Computed values

Crystal; Case; Method; Remark; Result
an O vacancy with added N near the interface of amorphous SiO2 on amorphous InGaZnO4; 5.6 Å into the amorphous SiO2 from interface 1; r²SCAN; "one site in one model; the same calculation in HSE06 missed its lab check"; defect level (+2/0) above EV of a-InGaZnO4 0.38 eV
N replacing O, plus added H, near the interface of an amorphous Al2O3 layer on amorphous InGaZnO4; z = 2.5 Å into amorphous InGaZnO4, with z = 0 at interface 1; TASK; "one site in one model; a metastable level in HSE06; the passivant doesn't stay bonded at the defect; includes a wider rearrangement of the stack; an unsure charge correction; the same calculation in HSE06 missed its lab check"; defect level (+6/+5) above EV of a-InGaZnO4 1.15 eV
substitutional magnesium (Mg_Ga) near the interface in an amorphous HfO2-on-InGaZnO4 stack, both layers amorphous; z = 3.1 Å into amorphous InGaZnO4, with z = 0 at interface 1; HISS; "one site in one model; a metastable level in HSE06; includes a wider rearrangement of the stack; the same calculation in HSE06 missed its lab check"; defect level (0/-1) above EV of a-InGaZnO4 1.51 eV